Calculated properties

formula  space group  system  method  result
YAgSTe  Pmm2  on the lattice of ScAgSTe  DFT (r2SCAN)  average distance from each atom to its closest neighbor 2.619 Å; average distance from the Y site to its 2 nearest neighbors 2.538 Å
hexagonal YZn5 intermetallic  No. 191  lattice fixed to that of YNi5  DFT (PBEsol)  average distance from each atom to its closest neighbor 2.458 Å; mean first-shell distance ⟨R⟩ for the Zn site 2.397 Å
SrBeTiPb2  P4/nmm  on the lattice of CaBeTiPb2  DFT (PBE)  average distance from each atom to its closest neighbor 2.807 Å; average distance from the Sr site to its 16 nearest neighbors 3.556 Å
wurtzite ZnO  -  [0001] axis strained by +3%, remaining dimensions unchanged  DFT (PBEsol)  average distance from each atom to its closest neighbor 1.988 Å; distance from zinc to the closest atom in its first coordination shell 1.988 Å; largest Zn–ligand distance in the first coordination shell 2.000 Å
tetragonal lead scandium niobium oxide Pb2ScNbO6  No. 123  lattice fixed to that of Ca2ScNbO6  DFT (PBEsol)  average distance from each atom to its closest neighbor 2.112 Å; average distance from the Pb site to its 4 nearest neighbors 2.673 Å
HfZr2TiSi8  Cm  +6.75% shear strain between [001] and [010]  DFT (PBE)  average distance from each atom to its closest neighbor 2.505 Å; distance from zirconium to the closest atom in its first coordination shell 2.640 Å; largest Zr–ligand distance in the first coordination shell 3.030 Å
ZrSSe  -  nanosheet, lattice fixed to that of PtSSe  DFT (PBEsol)  average distance from each atom to its closest neighbor 2.576 Å; z_max − z_min of the atomic positions 3.094 Å; average distance from the Zr site to its 6 nearest neighbors 2.599 Å
orthorhombic lead zirconium hafnium oxide Pb2ZrHfO6  No. 25  lattice fixed to that of Pb2ZrTiO6  DFT (PBEsol)  average distance from each atom to its closest neighbor 2.101 Å; average distance from the Hf site to its 5 nearest neighbors 2.011 Å
nickel oxide NiO  -  nanosheet, +0.75% equibiaxial in-plane strain  DFT (PBEsol)  average distance from each atom to its closest neighbor 1.901 Å; z_max − z_min of the atomic positions 0.000 Å; distance from oxygen to the closest atom in its first coordination shell 1.901 Å; largest O–ligand distance in the first coordination shell 1.901 Å
trigonal SnGe5Si2  No. 156  [0001] axis strained by -1.5%, remaining dimensions unchanged  DFT (r2SCAN)  average distance from each atom to its closest neighbor 2.431 Å; distance from tin to the closest atom in its first coordination shell 2.540 Å; largest Sn–ligand distance in the first coordination shell 2.605 Å
tetragonal mercury bromide HgBr2  No. 137  -3% biaxial strain in (001), no Poisson relaxation  r2SCAN+D3(BJ)  average distance from each atom to its closest neighbor 2.634 Å; distance from mercury to the closest atom in its first coordination shell 2.634 Å; largest Hg–ligand distance in the first coordination shell 2.634 Å
CuMnSb  I-4m2  +2% biaxial strain in the (001) plane, other dimensions held  DFT (PBE)  average distance from each atom to its closest neighbor 2.674 Å; distance from antimony to the closest atom in its first coordination shell 2.674 Å; largest Sb–ligand distance in the first coordination shell 2.674 Å
SnSSe  P2/m  +3% uniaxial strain along [001], other dimensions held  PBE+D3(BJ)  average distance from each atom to its closest neighbor 2.652 Å; distance from sulfur to the closest atom in its first coordination shell 2.614 Å; largest S–ligand distance in the first coordination shell 2.646 Å
HfTi3N4  Cmmm  +1.5% shear strain between [100] and [010]  DFT (r2SCAN)  average distance from each atom to its closest neighbor 2.143 Å; distance from titanium to the closest atom in its first coordination shell 2.126 Å; largest Ti–ligand distance in the first coordination shell 2.161 Å
In8P5As3  Pm  +2.4% uniaxial strain along [100], other dimensions held  DFT (PBE)  average distance from each atom to its closest neighbor 2.610 Å; distance from arsenic to the closest atom in its first coordination shell 2.664 Å; largest As–ligand distance in the first coordination shell 2.706 Å
orthorhombic SbB7N8  No. 25  lattice fixed to that of AlB7N8  PBE+D3(BJ)  average distance from each atom to its closest neighbor 1.471 Å; average distance from the Sb site to its 3 nearest neighbors 1.770 Å
tetragonal strontium hafnium titanium oxide Sr2HfTiO6  No. 87  +2.4% biaxial strain in (110), no Poisson relaxation  DFT (PBEsol)  average distance from each atom to its closest neighbor 2.128 Å; distance from hafnium to the closest atom in its first coordination shell 2.062 Å; largest Hf–ligand distance in the first coordination shell 2.099 Å
rhombohedral Al2AsSb  No. 160  +1.5% biaxial strain in (0001), no Poisson relaxation  DFT-LDA  average distance from each atom to its closest neighbor 2.523 Å; distance from aluminum to the closest atom in its first coordination shell 2.463 Å; largest Al–ligand distance in the first coordination shell 2.661 Å
monoclinic CoNi7Si3Ge  No. 6  [001] axis strained by +2.4%, remaining dimensions unchanged  DFT (PBEsol)  average distance from each atom to its closest neighbor 2.321 Å; distance from cobalt to the closest atom in its first coordination shell 2.303 Å; largest Co–ligand distance in the first coordination shell 2.693 Å
GeSb2Te4  -  sheet  DFT (PBEsol)  average distance from each atom to its closest neighbor 2.957 Å; z_max − z_min of the atomic positions 10.74 Å; lattice parameter along the a axis 4.206 Å; average distance from the Sb site to its 6 nearest neighbors 3.053 Å
rhombohedral lithium zirconium iridium boride Li3Zr2Ir3B  No. 160  [0001] axis strained by -2.25%, remaining dimensions unchanged  DFT (PBEsol)  average distance from each atom to its closest neighbor 2.205 Å; distance from zirconium to the closest atom in its first coordination shell 2.533 Å; largest Zr–ligand distance in the first coordination shell 2.886 Å
rhombohedral magnesium zinc oxide Mg2Zn3O5  No. 160  -2.4% biaxial strain in (0001), no Poisson relaxation  DFT (PBE)  average distance from each atom to its closest neighbor 1.965 Å; distance from magnesium to the closest atom in its first coordination shell 1.950 Å; largest Mg–ligand distance in the first coordination shell 1.968 Å
rhombohedral lanthanum cerium hydride LaCeH6  No. 166  +3% biaxial strain in (11-20), no Poisson relaxation  DFT (PBE)  average distance from each atom to its closest neighbor 2.400 Å; distance from cerium to the closest atom in its first coordination shell 2.401 Å; largest Ce–ligand distance in the first coordination shell 2.441 Å
ZnSiBr6  -  nanosheet  DFT (PBEsol)  average distance from each atom to its closest neighbor 2.430 Å; z_max − z_min of the atomic positions 2.833 Å; lattice parameter along the a axis 6.358 Å; average distance from the Si site to its 6 nearest neighbors 2.408 Å